| Formula | Symmetry | Theory | Plasma frequency [eV] | Fermi-surface rms average of vF [×10⁵ m/s] | ρ0λ product [×10⁻¹⁶ Ω m²] | Minimum plasma frequency [eV] | Largest intraband plasma frequency [eV] | ρλ product along the best axis [×10⁻¹⁶ Ω m²] |
|---|---|---|---|---|---|---|---|---|
| CaMgAu4 | #191 | r²SCAN | 6.97 | 10.9 | 11.3 | 5.25 | 7.68 | 9.12 |